compound	case	method	remark	result
initially bare Si(100), with buckled dimers (p(2×2)), then modified (added HCl: 5.1 per nm²)	recoil ejection of H from the surface, kick along the outward normal to the H atom, which has 1 H-Si bond to the surface and lies 0.81 Å below the highest atom, 1.18 nm² cell at 0 K	r2SCAN molecular dynamics	this method missed its lab check on differences between elements' cohesive energies	threshold recoil energy 3.83 eV; ratio of the threshold recoil energy to the frozen-atom removal energy 1.06
bare Ge(100), with buckled dimers (p(2×2))	band of the C-H stretch of CH3 bonded to N (the 3rd highest in wavenumber of 3 such; one mode per cell) at the reacting site after the step Hf(NMe2)4 → Hf(NMe2)3* + NMe2*, 1.3 nm² cell	PBEsol	not checked against measurements; another conformer than in r2SCAN+rVV10; the product may have lower forms	infrared intensity (per cell, field normal to the surface) 0.4 km/mol
gas-phase reaction [InMe2(OiPr)]2 → 2 InMe2(OiPr)	-	a collision-limit estimate on CCSD(T)//PBE0-D3(BJ)	not checked against measurements	log10 of an upper bound on the high-pressure rate constant in s⁻¹ (200 °C) -2.8; log10 of an upper bound on the high-pressure rate constant in s⁻¹ (300 °C) 1.4
a free-standing (0001) film of 7 cation layers cut from wurtzite (P63mc) AlN	2×2 cell, with 3 × (OH⁻ added on the positive face and H⁺ added on the negative face), doped with 1 Sc for Al per 33 Å² cell, dopants in the outermost cation layer at the polarization's positive face	r2SCAN+rVV10	not checked against measurements; includes a lasting rearrangement of the host	solution energy (taking up rock-salt ScN and giving off wurtzite AlN) -0.530 eV per Sc